HSE06 run on InAl5P6(010) slab (Cm, no. 8), 5.9 Å film finished: calculated bandgap energy = 1.2 eV
HSE06@PBE run on AlGaAs2(010) slab (Cm, no. 8), 10.1 Å film finished: calculated bandgap energy = 1.4 eV